In2Ti5Sb (No. 139)
functional: r²SCAN
mean Bader basin volume (Ti): 14.0 Å³
mean Bader basin volume (In): 24.1 Å³
mean Bader basin volume (Sb): 28.2 Å³

Sn2AgPdLa (No. 119)
functional: r²SCAN
mean Bader basin volume (La): 24.7 Å³
mean Bader basin volume (Pd): 22.8 Å³
mean Bader basin volume (Ag): 21.4 Å³
mean Bader basin volume (Sn): 25.1 Å³

Fe4ZnF12 (No. 12)
functional: r2SCAN+U
mean Bader basin volume (Zn): 8.7 Å³
mean Bader basin volume (Fe): 9.0 Å³
mean Bader basin volume (F): 14.2 Å³

FeMgO3 (No. 148)
functional: r2SCAN+U
mean Bader basin volume (Mg): 4.7 Å³
mean Bader basin volume (Fe): 7.0 Å³
mean Bader basin volume (O): 12.7 Å³

SiO2 (No. 15)
functional: r²SCAN
mean Bader basin volume (Si): 2.7 Å³
mean Bader basin volume (O): 19.1 Å³

C7H7ClCuNO (No. 14)
functional: r2SCAN+rVV10
mean Bader basin volume (N): 13.3 Å³
mean Bader basin volume (H): 6.1 Å³
mean Bader basin volume (Cu): 13.6 Å³
mean Bader basin volume (C): 9.9 Å³
mean Bader basin volume (O): 18.2 Å³
mean Bader basin volume (Cl): 27.5 Å³

Ca2Cu5Ga4 (Fmmm)
functional: r²SCAN
mean Bader basin volume (Ca): 14.1 Å³
mean Bader basin volume (Cu): 17.2 Å³
mean Bader basin volume (Ga): 18.3 Å³

In8PdLa2 (No. 123)
functional: r²SCAN
mean Bader basin volume (La): 23.4 Å³
mean Bader basin volume (Pd): 21.9 Å³
mean Bader basin volume (In): 26.5 Å³

Cd4OF6 (No. 137)
functional: r²SCAN
mean Bader basin volume (Cd): 14.5 Å³
mean Bader basin volume (O): 15.1 Å³
mean Bader basin volume (F): 13.2 Å³

Tc2CaSrO8 (No. 82)
functional: r²SCAN
mean Bader basin volume (Sr): 15.8 Å³
mean Bader basin volume (Ca): 12.0 Å³
mean Bader basin volume (Tc): 10.8 Å³
mean Bader basin volume (O): 14.5 Å³

C15H16IN3O5 (P-1)
functional: r2SCAN+rVV10
mean Bader basin volume (C): 8.9 Å³
mean Bader basin volume (H): 5.8 Å³
mean Bader basin volume (O): 15.9 Å³
mean Bader basin volume (N): 12.4 Å³
mean Bader basin volume (I): 44.7 Å³

MgRh6Zn (C2/m)
functional: r²SCAN
mean Bader basin volume (Mg): 4.8 Å³
mean Bader basin volume (Rh): 15.9 Å³
mean Bader basin volume (Zn): 10.4 Å³

SnIrCa (No. 129)
functional: r²SCAN
mean Bader basin volume (Ca): 14.7 Å³
mean Bader basin volume (Ir): 23.5 Å³
mean Bader basin volume (Sn): 31.1 Å³

Na2CuF6 (P21/c)
functional: r²SCAN
mean Bader basin volume (Na): 8.3 Å³
mean Bader basin volume (Cu): 6.3 Å³
mean Bader basin volume (F): 15.0 Å³

CsV3O19P5 (No. 8)
functional: r2SCAN+U
mean Bader basin volume (Cs): 37.2 Å³
mean Bader basin volume (V): 6.8 Å³
mean Bader basin volume (P): 2.8 Å³
mean Bader basin volume (O): 15.7 Å³

ZnCu2Ni4 (No. 12)
functional: r²SCAN
mean Bader basin volume (Ni): 11.2 Å³
mean Bader basin volume (Cu): 10.9 Å³
mean Bader basin volume (Zn): 10.6 Å³